Computed values

Q: What does PBEsol give for the (010) surface of CoNiSi2 in Pmn21 (5.1 Å film) (remark: doubtful: it includes the strain energy of another functional's geometry)?
A: The surface energy γ is 2.84 J/m^2.

Task: estimate the PW91 result for a (110) film of LiZnP (about 14 Å thick, with In for the outermost Li).
Answer: VBM depth below vacuum 3.92 eV

Task: estimate the TPSS result for an ultrathin sheet of BiSbSe2Te in R3m (1 monolayer).
Answer: conduction band minimum below the vacuum level 4.66 eV

Task: estimate the r²SCAN+D3(BJ) result for the (0001) surface plane of alpha-gallium sesquioxide in R-3c (11.2-Å-thick slab).
Answer: conduction band minimum below the vacuum level 3.52 eV
When Ga2O3 (β) is measured, the electron affinity is 4 eV (bulk).

Task: estimate the optB88-vdW result for the (110) surface plane of rock salt lithium chloride in Fm-3m (14.3-Å-thick slab).
Answer: surface energy γ 0.55 J/m^2

Task: estimate the MACE-MPA-0 (machine-learned potential) result for the (110) surface plane of NiCs2O2 in I4/mmm (12.3-Å-thick slab).
Answer: surface energy γ 0.12 J/m^2

Task: estimate the PBEsol result for the (11-20) surface plane of SnSiGe2 in R3m (6.2 Å layer with hydrogen surface passivation).
Answer: E_surf with the bulk solid and H2 molecules as reference states 0.246 J/m^2

Q: What does SevenNet-0 (machine-learned potential) give for Mn_Fe in Co3FeB2 in Fmm2 (substituted fraction x = 1/6)?
A: The substitution energy is -0.12 eV.

Task: estimate the GLLB-SC result for CdPbSTe in R3m.
Answer: theoretical E_g (direct) 1.420 eV

Task: estimate the HSE06 result for V_Se^× (site 2 of 3) in a sheet of Ge4SSe3 (32-site supercell).
Answer: conduction band minimum below the vacuum level 3.38 eV

Q: What does PBEsol give for face-centered cubic metallic silver (remark: doubtful)?
A: The N(E) within ~0.2 eV of E_F is 0.277 states/eV per atom.

Q: What does WC give for N_O (next to 2 Al and 2 In) in AlInO3 in R32 (dopant: N, 16.7%)?
A: The total magnetization of the cell is 1 μ_B and the largest single-site spin moment (m_max) is 0.262 μ_B.